Computed values

With PBEsol at r²SCAN's lattice, we obtain for the $\mathrm{H_{i}}$–$\mathrm{O_{As}}$ pair in zinc-blende GaAs (charge state 0, C_3v symmetry) (remark: the cell may be too small) a d(H–Ga) at the defect (64-atom host supercell, 1 k-point) of 1.554 Å and a mean O–Ga distance over 3 neighbors of the defect O atom in a 64-site cell with one k-point of 1.997 Å.